- the aqueous conversion of [Si(H2SiO4)(H3SiO4)(OH)2]⁻ (tetrahedral, singlet, ligand bound by 2 O, protonated at O ×5) to [SiO(H3SiO4)2(OH)]⁻ (tetrahedral, singlet, ligand bound by 2 O, protonated at O ×6), balanced by liquid water; ligand, in any protonation state: silicate: LC-ωPBE-D3(BJ)/SMD//B3LYP-D4 with no outer waters (remark: not checked against measurements) standard free energy change ΔG° at 25 °C 13.7 kJ/mol
- aqueous conversion of [Ag(SO4)(H2O)3]⁻ (distorted tetrahedral, singlet, ligand bound by 1 sulfuryl O) to [Ag(SO4)(H2O)]⁻ (linear, singlet, ligand bound by 1 sulfuryl O), balanced by liquid water; ligand, in any protonation state: sulfate: PBE0-D3(BJ)/SMD//B3LYP-D4 with no outer waters (remark: not checked against measurements; a structure keeps a stray imaginary mode) standard free energy change ΔG° at 25 °C -2.2 kJ/mol
- aqueous conversion of [Si(C6H4O2)2(OH)]⁻ (trigonal bipyramidal, singlet, ligand bound by 4 phenolic O) to [Si(C6H4O2)(C6H5O2)(OH)2]⁻ (trigonal bipyramidal, singlet, ligand bound by 3 phenolic O, protonated at phenolic O), balanced by liquid water; ligand, in any protonation state: catecholate: PBE0-D3(BJ)/SMD//B3LYP-D4 with no outer waters (remark: not checked against measurements) standard free energy change ΔG° at 25 °C 28.3 kJ/mol
- aqueous conversion of [Fe(NH3)3(OH)(H2O)2]²⁺ (octahedral, sextet) to [Fe(NH3)3(OH)(H2O)2]²⁺ (octahedral, doublet): r2SCAN-D4/SMD//B3LYP-D4 with no outer waters (remark: not checked against measurements) standard free energy change ΔG° at 25 °C 36.9 kJ/mol
- the aqueous conversion of [Ba(C4H4O6)(H2O)7] (distorted bicapped square antiprismatic, singlet, ligand bound by 2 alcohol OH and 1 carboxyl O, protonated at coordinated alcohol O ×2) to [Ba(C4H4O6)(H2O)6] (capped square antiprismatic, singlet, ligand bound by 2 alcohol OH and 1 carboxyl O, protonated at coordinated alcohol O ×2), balanced by liquid water; ligand, in any protonation state: L-tartrate: r2SCAN-D4/SMD//B3LYP-D4 with no outer waters (remark: not checked against measurements) standard free energy change ΔG° at 25 °C -7.5 kJ/mol
- the aqueous conversion of [Zn(C2HO4)(H2O)4]⁺ (octahedral, singlet, ligand bound by 2 carboxyl O, protonated at carboxyl O) to [Zn(C2HO4)(H2O)3]⁺ (trigonal bipyramidal, singlet, ligand bound by 2 carboxyl O, protonated at carboxyl O), balanced by liquid water; ligand, in any protonation state: oxalate: r2SCAN-D4/SMD//B3LYP-D4 with no outer waters (remark: not checked against measurements) standard free energy change ΔG° at 25 °C 14.4 kJ/mol
- the aqueous conversion of [Ca(NH3)(H2O)7]²⁺ (square antiprismatic, singlet) to [Ca(NH3)(H2O)5]²⁺ (octahedral, singlet), balanced by liquid water: ωB97M-V/SMD//B3LYP-D4 with no outer waters (remark: not checked against measurements) standard free energy change ΔG° at 25 °C 8.7 kJ/mol
- aqueous conversion of [Ta(C2H3O2)(OH)5]⁻ (octahedral, singlet, ligand bound by 1 carboxyl O) to [TaO(C2H3O2)(OH)3]⁻ (octahedral, singlet, ligand bound by 2 carboxyl O), balanced by liquid water; ligand, in any protonation state: acetate: LC-ωPBE-D3(BJ)/SMD//B3LYP-D4 with no outer waters (remark: not checked against measurements) standard free energy change ΔG° at 25 °C -5.1 kJ/mol
- the aqueous conversion of [Sc(OH)(H2O)5]²⁺ (octahedral, singlet) to [Sc(OH)(H2O)7]²⁺ (dodecahedral, singlet), balanced by liquid water: LC-ωPBE-D3(BJ)/SMD//B3LYP-D4 with no outer waters (remark: not checked against measurements) standard free energy change ΔG° at 25 °C 42.3 kJ/mol
- aqueous conversion of [Ga(C3H5NO2S)(H2O)3]⁺ (octahedral, singlet, ligand bound by 1 amine N, 1 carboxyl O and 1 thiol S) to [Ga(C3H6NO2S)(OH)(H2O)2]⁺ (trigonal bipyramidal, singlet, ligand bound by 1 carboxyl O and 1 thiol S, protonated at amine N), balanced by liquid water; ligand, in any protonation state: L-cysteinate: PBE0-D3(BJ)/SMD//B3LYP-D4 with no outer waters (remark: not checked against measurements) standard free energy change ΔG° at 25 °C 7.4 kJ/mol
- aqueous conversion of [Cu(HO2)(H2O)4]⁺ (square pyramidal, doublet, ligand bound by 1 O, protonated at O) to [Cu(HO2)(H2O)5]⁺ (octahedral, doublet, ligand bound by 1 O, protonated at O), balanced by liquid water; ligand, in any protonation state: peroxide: ωB97M-V/SMD//B3LYP-D4 with 12 explicit outer waters and a learned potential's vibrations (remark: not checked against measurements; unsure by about 10 kJ/mol) standard free energy change ΔG° at 25 °C 7.0 kJ/mol
- aqueous conversion of C2H7O7P2⁻ (singlet, closed by a hydrogen bond from an acidic OH to another of its oxygens, protonated at alcohol O and phosphoryl O ×3) to C2H7O7P2⁻ (singlet, protonated at alcohol O and phosphoryl O ×3), ligand, in any protonation state: 1-hydroxyethane-1,1-diphosphonate: ωB97M-V/SMD//B3LYP-D4 with no outer waters (remark: not checked against measurements) standard free energy change ΔG° at 25 °C 20.8 kJ/mol
- aqueous conversion of [Ba(C5H7O2)(H2O)7]⁺ (distorted tricapped trigonal prismatic, singlet, ligand bound by 2 carbonyl O) to [Ba(C5H7O2)(H2O)6]⁺ (dodecahedral, singlet, ligand bound by 2 carbonyl O), balanced by liquid water; ligand, in any protonation state: acetylacetonate: PBE0-D3(BJ)/SMD//B3LYP-D4 with no outer waters (remark: not checked against measurements) standard free energy change ΔG° at 25 °C -2.1 kJ/mol
- the aqueous conversion of [TiO(OH)4]²⁻ (square pyramidal, singlet) to [Ti(OH)6]²⁻ (octahedral, singlet), balanced by liquid water: ωB97M-V/SMD//B3LYP-D4 with 12 explicit outer waters and a learned potential's vibrations (remark: not checked against measurements; unsure by about 10 kJ/mol) standard free energy change ΔG° at 25 °C 19.0 kJ/mol
- the aqueous conversion of [ScF(H2O)5]²⁺ (octahedral, singlet) to [ScF(H2O)7]²⁺ (dodecahedral, singlet), balanced by liquid water: ωB97M-V/SMD//B3LYP-D4 with no outer waters (remark: not checked against measurements) standard free energy change ΔG° at 25 °C 29.1 kJ/mol
- the aqueous conversion of [Mg(C3H2O4)(H2O)4] (octahedral, singlet, ligand bound by 2 carboxyl O) to [Mg(C3H2O4)(H2O)3] (trigonal bipyramidal, singlet, ligand bound by 2 carboxyl O), balanced by liquid water; ligand, in any protonation state: malonate: LC-ωPBE-D3(BJ)/SMD//B3LYP-D4 with no outer waters (remark: not checked against measurements) standard free energy change ΔG° at 25 °C 6.4 kJ/mol
- aqueous conversion of [Cu(C6H4NO2)(H2O)4]⁺ (octahedral, doublet, ligand bound by 1 carboxyl O and 1 ring N) to [Cu(C6H4NO2)(H2O)3]⁺ (square pyramidal, doublet, ligand bound by 1 carboxyl O and 1 ring N), balanced by liquid water; ligand, in any protonation state: picolinate: r2SCAN-D4/SMD//B3LYP-D4 with no outer waters (remark: not checked against measurements) standard free energy change ΔG° at 25 °C -3.4 kJ/mol
- aqueous conversion of [Zr(O2)2(H2O)4] (dodecahedral, singlet, ligand bound by 4 O) to [Zr(HO2)(O2)(OH)(H2O)3] (dodecahedral, singlet, ligand bound by 3 O and 1 OH, protonated at coordinated O), balanced by liquid water; ligand, in any protonation state: peroxide: ωB97M-V/SMD//B3LYP-D4 with 12 explicit outer waters and a learned potential's vibrations (remark: not checked against measurements; unsure by about 10 kJ/mol) standard free energy change ΔG° at 25 °C 18.0 kJ/mol
- the aqueous conversion of [Fe(C2H3O2)(H2O)5]⁺ (octahedral, quintet, ligand bound by 1 carboxyl O) to [Fe(C2H3O2)(H2O)4]⁺ (octahedral, quintet, ligand bound by 2 carboxyl O), balanced by liquid water; ligand, in any protonation state: acetate: ωB97M-V/SMD//B3LYP-D4 with 12 explicit outer waters and a learned potential's vibrations (remark: not checked against measurements; unsure by about 10 kJ/mol) standard free energy change ΔG° at 25 °C 3.0 kJ/mol
- the aqueous conversion of [Zr(C2H5NO2)(OH)2(H2O)4]²⁺ (distorted dodecahedral, singlet, ligand bound by 2 carboxyl O, protonated at amine N) to [Zr(C2H5NO2)(OH)2(H2O)5]²⁺ (dodecahedral, singlet, ligand bound by 1 carboxyl O, protonated at amine N), balanced by liquid water; ligand, in any protonation state: glycinate: ωB97M-V/SMD//B3LYP-D4 with no outer waters (remark: not checked against measurements) standard free energy change ΔG° at 25 °C 17.2 kJ/mol
- aqueous conversion of [Ga(HO2)(OH)(H2O)4]⁺ (octahedral, singlet, ligand bound by 1 O, protonated at O) to [Ga(HO2)(OH)(H2O)3]⁺ (trigonal bipyramidal, singlet, ligand bound by 1 O, protonated at O), balanced by liquid water; ligand, in any protonation state: peroxide: ωB97M-V/SMD//B3LYP-D4 with no outer waters (remark: not checked against measurements) standard free energy change ΔG° at 25 °C 11.7 kJ/mol
- aqueous conversion of [Mn(NH2OH)(OH)(H2O)4]⁺ (octahedral, sextet, ligand bound by 1 amine N, protonated at O on N) to [Mn(NH2O)(H2O)4]⁺ (trigonal bipyramidal, sextet, ligand bound by 1 O on N), balanced by liquid water; ligand, in any protonation state: hydroxylamine: ωB97M-V/SMD//B3LYP-D4 with no outer waters (remark: not checked against measurements) standard free energy change ΔG° at 25 °C 27.1 kJ/mol
- aqueous conversion of [B(H3SiO4)(OH)3]⁻ (tetrahedral, singlet, ligand bound by 1 O, protonated at O ×3) to [BO(H3SiO4)(OH)]⁻ (trigonal planar, singlet, ligand bound by 1 O, protonated at O ×3), balanced by liquid water; ligand, in any protonation state: silicate: LC-ωPBE-D3(BJ)/SMD//B3LYP-D4 with no outer waters (remark: not checked against measurements) standard free energy change ΔG° at 25 °C 12.7 kJ/mol
- aqueous conversion of [MoCl(OH)4(H2O)]⁻ (distorted octahedral, triplet) to [MoOCl(OH)2(H2O)]⁻ (trigonal bipyramidal, singlet), any H2O consumed or released counted as liquid water: LC-ωPBE-D3(BJ)/SMD//B3LYP-D4 with no outer waters (remark: not checked against measurements) standard free energy change ΔG° at 25 °C 30.4 kJ/mol